formula  symmetry  functional  DOS near E_F (about ±0.4 eV) [states/eV per atom]
Hf2Mn3Ga  R-3m  SOGGA  1.104